Simulation summary

crystal; space group; method; mean distance from the Cs site to its 14 nearest neighbours [Å]
CsLiH2O2; Pm, no. 6; PBEsol; 3.187